First-principles data

When a Ga atom (bonded to 4 O; 4.00 Å from the defect) at an O vacancy holding one H (charge +1; as H on metal; the missing O was bonded to 3 In; nearest metals In at 2.0 Å, In at 2.2 Å, In at 2.3 Å, Ga at 3.2 Å and Zn at 3.6 Å) in amorphous InGaZnO4 of low density (4.75 g/cm³) is calculated with DFT (r2SCAN) (remark: not checked against measurements; a learned potential made the glass; without the cell's charged background, about 0.2 eV higher per unit of positive charge; with the core hole its sign may differ), the initial-state ΔBE(Ga 1s) vs. the Ga mean in the defect-free film is 0.20 eV and the initial-state Ga 1s core-level binding energy shift relative to the same atom in the defect-free structure is 0.08 eV.